Calculated properties

## (1,5-cyclooctadiene)(ethylcyclopentadienyl)iridium adsorbed on Ir(111), with a quarter layer of O in fcc hollows (2×2), not dissociated, surface concentration 0.98E14 cm-2
r2SCAN+rVV10 results
remark: not checked against measurements
adsorption energy (negative if bound): -1.82 eV

## Ru(C6H6)(chd) adsorbed on Ru(0001) precovered with 7.5 NH per nm², 1.59 nm² cell, chd: 1,3-cyclohexadiene
optB88-vdW//rev-vdW-DF2 results
remark: the same calculation in rev-vdW-DF2 missed its lab check on clean surfaces
adsorption energy (negative if bound): -1.04 eV

## NH3 on Ge(110) whose top Ge atoms each carry one H, not dissociated, surface concentration 0.74E14 cm-2
rev-vdW-DF2//r2SCAN+rVV10 results
remark: not checked against measurements
adsorption energy (negative if bound): -0.15 eV

## ZrCl4 adsorbed on amorphous Si3N4 with 4.3 NH2 and 4.3 NH per nm², coverage 0.86 per nm², intact
RPBE-D3//r2SCAN+rVV10 results
remark: not checked against measurements; one small patch, and a learned potential made the glass; the surface is metastable, as it has a lower form
adsorption energy (negative if bound): -1.86 eV

## Sn(NMe2)4 adsorbed on Si(100)-(2×1), with one OH and one H on each dimer, and every OH on the same side of the row, not dissociated, surface concentration 0.85E14 cm-2
RPBE-D3//r2SCAN+rVV10 results
remark: not checked against measurements; at best metastable, as a reacted form is lower in r2SCAN+rVV10
adsorption energy (negative if bound): -1.07 eV

## GaMe3 adsorbed on Si0.5Ge0.5(100)-(2×1), with one Cl on each dimer atom, coverage 0.82 per nm², intact
rev-vdW-DF2//r2SCAN+rVV10 results
remark: not checked against measurements; one random arrangement of the alloy; at best metastable, as a reacted form is lower in r2SCAN+rVV10
adsorption energy (negative if bound): -0.34 eV

## WF6 adsorbed on amorphous Al2O3 with 7.2 OH per nm², coverage 0.90 per nm², intact
RPA+rSE@PBEsol//r2SCAN+rVV10 results
remark: not checked against measurements; one small patch, and a learned potential made the glass; the surface is metastable, as it has a lower form; a bond of the surface opens
adsorption energy (negative if bound): -1.20 eV

## acetic acid adsorbed on TiN(111), with a full layer of O in the places of the next N, and H on one O in three, not dissociated, surface concentration 1.08E14 cm-2
RPA@PBEsol//r2SCAN+rVV10 results
remark: not checked against measurements; an idealized termination
adsorption energy (negative if bound): -0.80 eV

## hydroxylated wurtzite ZnO(10-10) with 3.0 terminal OH, 3.0 bridging OH and 3.0 H2O per nm², with W(CO)6 adsorbed, not dissociated, surface concentration 0.75E14 cm-2
ωB97M-V//r2SCAN+rVV10 results
remark: not checked against measurements
adsorption energy (negative if bound): -0.58 eV

## Mo(PF3)6* on O-precovered Mo(110), 6.8 O nm⁻², simulation cell of 1.75 nm² in the surface plane
RPBE//rev-vdW-DF2 results
remark: the same calculation in rev-vdW-DF2 missed its lab check on clean surfaces
adsorption energy (negative if bound): 0.43 eV
change in adsorption energy from the clean surface (positive if weaker): 0.05 eV

## RuCp2 adsorbed on amorphous HfO2 with 6.7 OH per nm², not dissociated, surface concentration 0.84E14 cm-2
r2SCAN+rVV10 results
remark: not checked against measurements; one small patch, and a learned potential made the glass
adsorption energy (negative if bound): -1.05 eV

## SF6 adsorbed on amorphous SiO2 with 4.1 Si-CH3 per nm², coverage 0.69 per nm², intact
r2SCAN+rVV10 in VASP results
remark: not checked against measurements; one small patch, and a learned potential made the glass
adsorption energy (negative if bound): -0.39 eV

## Co(CO)3(NO) adsorbed on Co/Si-terminated CoSi(100)
rev-vdW-DF2 results
remark: this method missed its lab check; a pose with a barely broken bond is lower; some starts fell apart, so it may be short-lived
adsorption energy (negative if bound): -1.92 eV
formation energy (against Co(s), CH4(g), H2O(g), NH3(g) and H2(g)): 6.69 eV

## SF6 adsorbed on fluorinated β-Ga2O3(010), with 2.9 terminal F and 8.7 bridging F per nm², coverage 0.73 per nm², intact
rev-vdW-DF2//r2SCAN+rVV10 results
remark: not checked against measurements; the surface is metastable, as it has a lower form
adsorption energy (negative if bound): -0.27 eV

## MoOCl4 on a suspended single layer of MoS2, not dissociated, surface concentration 0.72E14 cm-2
HSE06-D3//r2SCAN+rVV10 results
remark: not checked against measurements; the gap nearly closes, so it's sensitive to the cell and method
adsorption energy (negative if bound): -0.91 eV

## SiI3CH3/C49-TiSi2(021) (Si-terminated, a < c < b)
rev-vdW-DF2 results
remark: this method missed its lab check
adsorption energy (negative if bound): -0.59 eV
formation energy (against CH4(g), SiH4(g), HI(g) and H2(g)): -2.55 eV

## CH2 adsorbed on the clean anatase TiO2(101) surface, not dissociated, surface concentration 0.86E14 cm-2
r2SCAN+rVV10 results
remark: not checked against measurements
adsorption energy (negative if bound): -2.93 eV

## Hf(NMe2)4 adsorbed on fluorinated monoclinic ZrO2(-111), with 18.0 F per nm², not dissociated, surface concentration 0.75E14 cm-2
rev-vdW-DF2//r2SCAN+rVV10 results
remark: not checked against measurements; the surface is metastable, as it has a lower form; a bond of the surface opens
adsorption energy (negative if bound): -2.00 eV

## surface-bound SiI4 on (10-11)-oriented hexagonal MoSi2 with silicon termination
rev-vdW-DF2 results
remark: this method missed its lab check
adsorption energy (negative if bound): -0.75 eV
formation energy (against HI(g), SiH4(g) and H2(g)): -3.41 eV